{"formula": "HfK2Cl6", "sg": "P4/mnc", "xc": "GGA-PBE", "mass density [g cm⁻³]": 2.84, "ΔE vs. competing phases [meV/atom]": -77, "cohesive energy (E_coh) [eV/atom]": 3.86}
{"formula": "Sn5Li13", "sg": "P-3m1", "xc": "GGA-PBE", "mass density [g cm⁻³]": 3.49, "ΔE vs. competing phases [meV/atom]": -1, "cohesive energy (E_coh) [eV/atom]": 2.45, "N(EF) [per eV per atom]": 0.18, "observed": "density = 3.46 g/cm³"}